First-principles data

Compound, Space group, System, Functional, Calculated VBM–CBM gap [eV], measured
Na2 Se4 Si1 Sr1, I-42m, -, MS2, 2.87, -
LaTaN2O, Fmmm, started as C2/m, HSEsol, 1.56, "LaTaN2O (perovskite): optical gap = 2.0 eV (powder, 298 K, diffuse reflectance onset)"
FeNi4Zn2Sn, P4/mmm, on the lattice of FeIr4Zn2Sn, PBEsol, 0.00, -
Zn6STe5, P3m1, -, HSE06, 1.44, -